Computed values

* tetragonal Ti4Mo (100) (#87), thickness t = 3.6 Å: r²SCAN+rVV10 surface energy 2.55 J/m²
* monoclinic Bi3AsSe3 (010) (#11), thickness t = 10.5 Å: r2SCAN meta-GGA calculated band gap 0.33 eV
* triclinic Al4GaN3As2 (#1): MS-PBEl volume 14.8 Å³ per atom
* NiCuSn6 (R-3), Co substituting for Ni, 1 in 4: HSE12 density of states within about 0.4 eV of the Fermi level 0.349 states/eV per atom
* trigonal Hf2TiSiC4 (11-20) (#156), thickness t = 5.1 Å: HSE06 hybrid DFT mean distance to the nearest neighbour 1.942 Å, distance between the film's outermost nuclei 3.585 Å, shortest distance between two atoms 1.679 Å
* orthorhombic MgLaNO (#26), gold atom occupying a magnesium lattice site (Au_Mg), substituted fraction x = 1/8: PBEsol+D3 (remark: doubtful) net spin moment of the cell 0.000 μB, largest spin moment on one atom 0.000 μB
* orthorhombic TiSi2C3 (#44), aluminum atom occupying a silicon lattice site (Al_Si), substituted fraction x = 1/10: HSE06 hybrid DFT calculated widest gap near the Fermi level 1.673 eV, calculated gap between filled and empty levels 0.000 eV
* monoclinic SrGeV2O8 (110) (#12), thickness t = 9.2 Å: r2SCAN meta-GGA surface energy 0.90 J/m²
* beta-Ge3N4 (10-10), thickness t = 13.9 Å: TM calculated smallest direct gap 2.224 eV
* cubic BaNiSb (001) (#198), thickness t = 3.4 Å: MACE-MPA-0 (machine-learned potential) surface energy 0.60 J/m²
* tetragonal Hf5CuZn4 (101) (#123), thickness t = 9.5 Å: DFT (PBEsol) surface energy 2.16 J/m²
* cubic TmNi4Au (#216), neutral gold antisite on the thulium site (Au_Tm), 24-atom supercell: PBEsol+DMFT largest lasting moment of a d shell in the paramagnet 0.218 μB, largest instantaneous moment of a d shell 1.016 μB
* zinc blende MgS: PBEsol0 calculated band gap 5.16 eV
* tetragonal BaSr4Ca (#123): DFT-LDA density of states within about 0.2 eV of the Fermi level 1.319 states/eV per atom
* tetragonal Sc3RuPt2 (110) (#123), thickness t = 7.0 Å: DFT (PBEsol) work function 4.06 eV
* monoclinic PtZn4Ag4 (#8): PET-OMat-S (machine-learned potential) energy of formation -0.13 eV per atom